| Crystal | Space group | System | Functional | Remark | E_seg at the site nearest the fault plane, negative for binding [eV] |
|---|---|---|---|---|---|
| Ge | #227 | Ge-site Sn at the (111) ISF, charge 0 | HSE06 on r2SCAN geometries (VASP) | not checked against measurements | -0.043 |